First-principles data

* LiAlBr4 [I-4]: r2SCAN + spin-orbit coupling valence spin splitting 0.00 meV, valence spin splitting coefficient α 0.10 eV Å, conduction spin splitting 0.00 meV
* LiAgZrF₆ [P-31c]: r2SCAN field gradient Vzz (Zr) 4.67 ×10²¹ V/m², field gradient's asymmetry (Zr) 0.00, quadrupole coupling size (Zr) 19.9 MHz, highest NQR line (Zr) 5.96 MHz, field gradient Vzz (F) 2.84 ×10²¹ V/m², field gradient's asymmetry (F) 0.72
* Sr₈RhSi₂O₁₄ [C2]: r2SCAN net magnetic moment 0.00 μB/atom
* tetragonal double perovskite barium holmium tantalate: r2SCAN density 7.94 g/cm³
* ordered KNa₀.₅Li₀.₅S [Ibam]: HSE06 computed band gap 3.81 eV
* Ba₂SrGa₂ [Immm]: r2SCAN width of hyperbolic range 0.00 eV, mean interband ε2 from 800 to 2500 nm 21
* Mg₂VNi₃Bi₃ [Cc]: r2SCAN mean Bader charge (Mg) 1.59 e, mean Bader charge (V) 1.04 e, mean Bader charge (Ni) -0.84 e, mean Bader charge (Bi) -0.56 e
* Zr₃Ni [Pnma]: r2SCAN states at the Fermi level 0.78 per eV per atom
* RaNi₂S₄ [P2₁/m]: r2SCAN nearest neighbours (S–S) 2.11 Å, nearest neighbours (Ni–S) 2.20 Å, nearest neighbours (Ra–S) 3.26 Å
* RbGaSnF6 [P3]: r2SCAN shifted to the HSE06 gap refractive index at long wavelengths 1.58, electronic permittivity 2.50, refractive index at 589 nm 1.60, birefringence at long wavelengths 0.048, birefringence at 589 nm 0.054, Abbe number 38
* ordered In₀.₁₂₅Al₀.₈₇₅N [Cm]: r2SCAN elastic constant (C46) 2.7 GPa
* Y₂Ni₃Zn [Fmmm]: r2SCAN electrons per atom (filled shells, Y 4d) 2.2, band centre from the Fermi level (filled shells, Y 4d) -2.38 eV, electrons per atom (filled shells, Ni 3d) 8.9, band centre from the Fermi level (filled shells, Ni 3d) -1.89 eV, electrons per atom (filled shells, Zn 3d) 9.9, band centre from the Fermi level (filled shells, Zn 3d) -7.54 eV
* Y₃Ag₂Zn [P4/mmm]: r2SCAN colour CIELAB (L*) 75, colour CIELAB (a*) 0.00, colour CIELAB (b*) 13, colour CIELAB (C*) 13
* La₈Cu₂Zn [C2/m]: r2SCAN quadrupole coupling size (Zn) 4.91 MHz, highest NQR line (Zn) 1.47 MHz
* Ba₅In₂Bi [I4/mcm]: r2SCAN electrons outside the atoms per formula unit 0.08
* CsP₂IO₈ [C2/m]: r2SCAN mean Bader basin volume (Cs) 36.9 Å³, mean Bader basin volume (P) 3.0 Å³, mean Bader basin volume (I) 12.6 Å³, mean Bader basin volume (O) 16.6 Å³
* NaCaBr3 [R-3]: r2SCAN+rVV10 electron mass (in the ab plane) 0.35 m_e, electron mass (along c) 0.36 m_e
* TaNb₂As [I-4]: r2SCAN shear modulus 77.1 GPa, Young's modulus 205 GPa, Poisson ratio 0.33, density 10.6 g/cm³, hydrostatic bulk modulus 203 GPa, universal anisotropy index 0.32
* Y₂Ru₅SnSi₂ [P4/mbm]: r2SCAN volume 16.4 Å³/atom
* CsCuPuCl₆ [C2]: HSE06 computed least direct gap 1.27 eV
* Ba2Pt3AgSi4 [P-4m2]: r2SCAN permittivity at 633 nm (ε1) -8.0, permittivity at 633 nm (ε2) 12
* Nb₃VIr₄ [P2/m]: r2SCAN formation energy -0.56 eV/atom
* CdIn₄P₄Se [R3m]: GW (G0W0 from r2SCAN) computed least direct gap 1.30 eV, quasiparticle weight at valence top 0.76, quasiparticle weight at conduction bottom 0.78, computed band gap with spin-orbit coupling 1.26 eV, computed least direct gap with spin-orbit coupling 1.26 eV
* Yb3Si5 [P-62m]: r2SCAN absorption of a small sphere in water (400 to 700 nm) 14 μm²/μm³, absorption of a small sphere in water (700 to 1350 nm) 6.1 μm²/μm³
* BaCaAuSi₃ [Fmmm]: r2SCAN mean interband ε2 from 800 to 2500 nm 14
* GdCr₂Si₂ [I4/mmm]: r2SCAN absorption of a small sphere in water (400 to 700 nm) 12 μm²/μm³, absorption of a small sphere in water (700 to 1350 nm) 5.1 μm²/μm³
* LuMn₄Al₈ [I4/mmm]: r2SCAN log moment slope with log volume 1.52, hydrostatic bulk modulus 97.5 GPa
* LiRa₄Sb₃O₁₂ [Im-3m]: r2SCAN electron density of states mass 0.36 m_e, effective density of conduction states at 300 K 5.3e+18 per cm³, distance to the next conduction band 3.74 eV, hole mass 3.2 m_e, hole density of states mass 10 m_e, effective density of valence states at 300 K 8.2e+20 per cm³
* Ca₃OsN₃ [Cmcm]: r2SCAN computed band gap 0.00 eV
* LaCo₄Ga [P-6m2]: r2SCAN volume 15.2 Å³/atom
* Mg3MnN4 [Pmn21]: r2SCAN mean Bader charge (Mg) 1.70 e, mean Bader charge (Mn) 1.68 e, mean Bader charge (N) -1.69 e
* Bi2Sn2Te5 [P-3m1]: r2SCAN+rVV10 reflectance (450 nm) 71 %, reflectance (550 nm) 62 %, reflectance (633 nm) 61 %, reflectance (650 nm) 60 %